DFT results

When Ca5Pt4 intermetallic (space group C2/m, no. 12) is calculated with r2SCAN, the bulk modulus B is 62 GPa. We ran r2SCAN+rVV10 on NpOF3 (space group C2/m, no. 12) and found that its formation energy from the elements is -3.52 eV atom⁻¹.